## L12 titanium trialuminide (Pm-3m, No. 221)
WC results
reflectance at 589 nm: 52.20 %
refractive index at 589 nm: 3.297
extinction coefficient at 589 nm: 3.021
refractive index at 193 nm: 0.701
extinction coefficient at 193 nm: 3.100

## Ag2CuSn9 (C2/m), on the lattice of Ag2CuIn9
HISS+SOC results
theoretical band gap: 0.00 eV

## CsInSe3 (Cc), on the lattice of CsAlSe3
HSE results
theoretical smallest direct gap: 2.692 eV

## LaNiIn (P-62m, No. 189)
vdW-DF2 results
density of states within about 0.2 eV of the Fermi level: 0.879 states/eV per atom

## CoPt3Cu4 (C2/m)
GGA-PBEsol results
net moment: 0.23 μB per atom

## C8H6O4S2W (P-1, No. 2), under 3 GPa
SOGGA results
mean electron mass: 2.94 electron masses

## YRh2GeP (I4mm, No. 107)
HISS results
density of states within about 0.2 eV of the Fermi level: 0.289 states/eV per atom

## YGeTaO6 (P312), -3% biaxial strain in the (0001) plane, other dimensions held
GGA-PBEsol results
theoretical smallest direct gap: 3.911 eV

## Cs3MoO3H3 (R3, No. 146), -1% axial strain in the [1-100] direction
GGA-PBEsol results
volume: 19.7 Å³ per atom

## USSe (Pnma)
GGA-PBEsol results
lattice constant a: 7.173 Å
lattice constant b: 4.002 Å
lattice constant c: 8.534 Å
density: 9.465 g/cm³
mean distance to the nearest neighbour: 2.780 Å
shortest distance from Se to its first shell of neighbours: 2.972 Å

## CoPtNi2Si4 (I4mm)
PET-OMat-S (machine-learned potential) results
energy of formation: -0.34 eV per atom

## SrCoCuZn (R3m, No. 160), cell parameters taken from SrPdCuZn
GGA-PBEsol results
elastic constant C12: 37.59 GPa
elastic constant C13: 5.91 GPa
elastic constant C33: 77.82 GPa
elastic constant C44: 11.90 GPa
largest spin moment on one atom: 0.694 μB
Poisson's ratio (Hill average): 0.259

## Tl2NbBr2I4 (I4/mmm, No. 139)
rSCAN results
remark: doubtful: it includes the strain energy of another functional's geometry
energy of formation: -0.89 eV per atom

## Ba3GeAlSn2 (Imm2, No. 44), -4.5% axial strain in the [100] direction
r²SCAN+D3(BJ) results
volume: 33.5 Å³ per atom

## SrAgIn (P-62m, No. 189)
HSE12s results
theoretical band gap: 0.00 eV

## magnesium zirconium trioxide (P4mm, No. 99)
r²SCAN results
density: 3.842 g/cm³
mean distance to the nearest neighbour: 2.010 Å
lattice constant a: 3.928 Å
lattice constant c: 4.580 Å
mean distance from the Zr site to its 5 nearest neighbours: 2.034 Å

## LaMnNP (P4/nmm, No. 129), (001) plane strained biaxially by +3%, remaining dimensions unchanged
HSE results
net moment: 0.47 μB per atom

## Mo2InGaO8 (Imm2, No. 44)
PET-OMat-S (machine-learned potential) results
volume: 11.7 Å³ per atom

## Al7N5As2 (R3m, No. 160)
GGA-PBEsol results
energy of formation: -0.95 eV per atom

## YIn2Hf3C5N (P1)
r²SCAN results
volume: 13.6 Å³ per atom

## La4NiPdN4 (Cmmm, No. 65), +3.6% isotropic strain within the (001) plane
r²SCAN results
remark: doubtful: the average over energy may be far from the value at the Fermi level itself, and can even change the other way
density of states within about 0.2 eV of the Fermi level: 0.176 states/eV per atom

## Bi3In3ZrTe8 (R-3m, No. 166)
r²SCAN results
volume: 34.9 Å³ per atom

## Ba2Ag2Pd2Sb3 (I-4m2, No. 119)
vdW-DF2 results
density of states within about 0.2 eV of the Fermi level: 0.217 states/eV per atom

## caesium hexafluoroplatinate(IV) (Fm-3m, No. 225)
LDA results
mean electron mass: 2.00 electron masses